Simulation summary

Within ωB97M-V//ωB97X-D3(BJ), gaseous Cr(OAc)3⁻ (anion of: tris(acetato)chromium) is found to have a spin degeneracy of the electronic ground state of 5. The reaction N-H* + NiCp2 → N-Ni(C5H5)* + CpH (first ligand exchange) on beta-Si3N4 (0001) surface, 6.0 NH2/nm² + 6.0 NH/nm² (cell cross-section 1.50 nm² parallel to the surface) was studied in r²SCAN+rVV10 (remark: not checked against measurements), where its E_ads before reaction (negative = bound) equals -0.51 eV and its reaction energy from separated reactants to separated products, best site found equals 0.56 eV.